DFT results

## corundum V2O3 in R-3c, -3% biaxial strain in the (10-10) plane, other dimensions held
GGA-PBEsol results
electronic density of states near the Fermi level (within about 0.2 eV): 0.390 states/eV per atom
spin polarization near E_F: 24.65 %
maximum site-projected spin moment: 0.797 μB
E_strain: 34.05 meV per atom
average in-plane normal stress (+ tensile, − compressive): -20.36 GPa
experimental value: unstrained V2O3 (R-3c): ordered moment 1.2 μB (for V)

## Hf2Zr3TiN6 in P-62m
SCAN results
ΔH_f: -1.92 eV atom⁻¹

## AlGa₂ScO₆ in R3̄, rhombohedral
GGA-PBEsol results
effective mass of electrons: 0.39 m_e

## Pb₄SSeTe₂ in P3m1, trigonal
GGA-PBEsol results
V/N: 37.5 Å^3/atom